Simulation summary

With PET-OMAD-S (machine-learned potential), we obtain for tetragonal ordered Cs$_{0.5}$K$_{0.5}$MgSb$_{0.75}$As$_{0.25}$ in I4mm a bulk modulus K of 20 GPa.